When a-Si:H (27 at.% H, 2.134 g/cm3) is calculated with r2SCAN with HSE06's shift (remark: a learned potential made the glass; this method failed a lab check: refractive index), the refractive index at 633 nm is 3.633.
When amorphous tin silicon zinc indium oxide (Si/(Sn+Si+Zn+In) = 0.22, Zn/(Sn+Si+Zn+In) = 0.08, In/(Sn+Si+Zn+In) = 0.06) is calculated with r2SCAN with HSE06's shift (remark: a learned potential made the glass), the refractive index at 633 nm is 1.937.
When amorphous indium gallium silicon oxide (Ga/(In+Ga+Si) = 0.25, Si/(In+Ga+Si) = 0.2) is calculated with r2SCAN with HSE06's shift (remark: a learned potential made the glass), the refractive index at 633 nm is 1.912.
We ran r2SCAN with HSE06's shift on amorphous Si46N28B15C11 at 2.865 g/cm³ (remark: a learned potential made the glass; this method failed a lab check: refractive index) and found that its refractive index at 633 nm is 3.131.
When a-SiC₀.₂N₁.₀₂₂ (3.097 g/cm3) is calculated with r2SCAN with HSE06's shift (remark: a learned potential made the glass; this method failed a lab check: refractive index), the refractive index at 633 nm is 2.294.
We ran r2SCAN with HSE06's shift on amorphous Zn64In30Ga6 oxide (remark: a learned potential made the glass) and found that its refractive index at 633 nm is 2.112.
When a-IGTO (In:Ga:Sn = 66:24:10) is calculated with r2SCAN with HSE06's shift (remark: a learned potential made the glass), the refractive index at 633 nm is 2.093.
When amorphous zinc silicon gallium oxide (Si/(Zn+Si+Ga) = 0.3, Ga/(Zn+Si+Ga) = 0.24) is calculated with r2SCAN with HSE06's shift (remark: a learned potential made the glass), the refractive index at 633 nm is 1.762.
We ran r2SCAN with HSE06's shift on amorphous indium tin zirconium oxide (Sn/(In+Sn+Zr) = 0.31, Zr/(In+Sn+Zr) = 0.15) (remark: a learned potential made the glass) and found that its refractive index at 633 nm is 2.100.
We ran r2SCAN with HSE06's shift on amorphous Zn51Sn25In24 oxide (remark: a learned potential made the glass) and found that its refractive index at 633 nm is 2.094.
We ran r2SCAN with HSE06's shift on amorphous gallium silicon oxide (Si/(Ga+Si) = 0.3) (remark: a learned potential made the glass) and found that its refractive index at 633 nm is 1.725.
When amorphous zinc gallium oxide (Ga/(Zn+Ga) = 0.45) is calculated with r2SCAN with HSE06's shift (remark: a learned potential made the glass), the refractive index at 633 nm is 1.950.
We ran r2SCAN with HSE06's shift on a-SiC₀.₀₇₆N₀.₄₃₉ (2.578 g/cm3) (remark: a learned potential made the glass; this method failed a lab check: refractive index) and found that its refractive index at 633 nm is 3.387.
When amorphous indium tin magnesium gallium oxide (Sn/(In+Sn+Mg+Ga) = 0.26, Mg/(In+Sn+Mg+Ga) = 0.24, Ga/(In+Sn+Mg+Ga) = 0.1) is calculated with r2SCAN with HSE06's shift (remark: a learned potential made the glass), the refractive index at 633 nm is 2.014.
We ran r2SCAN with HSE06's shift on a-Si₀.₉₁N₀.₀₉:H (33 at.% H, 1.900 g/cm3) (remark: a learned potential made the glass; this method failed a lab check: refractive index) and found that its refractive index at 633 nm is 3.226.
When amorphous gallium tin zinc oxide (Sn/(Ga+Sn+Zn) = 0.34, Zn/(Ga+Sn+Zn) = 0.26) is calculated with r2SCAN with HSE06's shift (remark: a learned potential made the glass), the refractive index at 633 nm is 1.987.
We ran r2SCAN with HSE06's shift on amorphous zinc magnesium aluminum oxide (Mg/(Zn+Mg+Al) = 0.27, Al/(Zn+Mg+Al) = 0.19) (remark: a learned potential made the glass) and found that its refractive index at 633 nm is 1.843.
We ran r2SCAN with HSE06's shift on a-IGZO (In:Ga:Zn = 55:33:12) (remark: a learned potential made the glass) and found that its refractive index at 633 nm is 2.051.
We ran r2SCAN with HSE06's shift on a-ITZO (Sn:Zn:In = 53:30:17) (remark: a learned potential made the glass) and found that its refractive index at 633 nm is 2.092.
When a-Si-N-O (43 at.% N and 10 at.% O, balance Si, 2.589 g/cm3) is calculated with r2SCAN with HSE06's shift (remark: a learned potential made the glass; this method failed a lab check: refractive index), the refractive index at 633 nm is 2.159.
When amorphous In47Al40Zn13 oxide is calculated with r2SCAN with HSE06's shift (remark: a learned potential made the glass), the refractive index at 633 nm is 1.917.
We ran r2SCAN with HSE06's shift on a-B₀.₅₈₉N₀.₄₁₁:H (27 at.% H, 2.879 g/cm3) (remark: a learned potential made the glass; this method failed a lab check: refractive index) and found that its refractive index at 633 nm is 2.409.
We ran r2SCAN with HSE06's shift on a-Zn-Mg-O (cation ratio Zn:Mg = 72:28) (remark: a learned potential made the glass) and found that its refractive index at 633 nm is 1.957.
When a-SiC₀.₁₁₁N₀.₇₄₁ (2.548 g/cm3) is calculated with r2SCAN with HSE06's shift (remark: a learned potential made the glass; this method failed a lab check: refractive index), the refractive index at 633 nm is 2.715.